Calculated properties

CoC₂N₂S₂, two-dimensional crystal, in-plane strain: +1%, biaxial
functional: DFT-LDA
maximum site-projected spin moment: 0.711 Bohr magnetons
E(ε) − E(0): 1.282 meV atom⁻¹
avg. in-plane σ_2D (tension > 0): 0.921 N/m

PbFeBiO₅ in C2/m
functional: PBE+U
maximum site-projected spin moment: 4.170 Bohr magnetons

Ni₃SO₆ in R3
functional: DFT (PBE)
remark: not the ground state
maximum site-projected spin moment: 1.580 Bohr magnetons

FeLi₅F₈ in Cmmm
functional: r2SCAN meta-GGA
maximum site-projected spin moment: 4.260 Bohr magnetons

Sr₂PVO₆ in I4/mmm
functional: r2SCAN meta-GGA
maximum site-projected spin moment: 1.810 Bohr magnetons

NiPO3 in C2/m
functional: rev-vdW-DF2
maximum site-projected spin moment: 1.517 Bohr magnetons

WCoYO₆ in P3̄1c
functional: PBE+U
maximum site-projected spin moment: 0.000 Bohr magnetons

Cs2NiO2 in I4/mmm, -2.4% biaxial strain in the (001) plane, other dimensions held
functional: DFT (PBEsol)
maximum site-projected spin moment: 1.177 Bohr magnetons
E(ε) − E(0): 5.899 meV atom⁻¹
half-trace of the in-plane stress tensor (compression negative): -1.501 GPa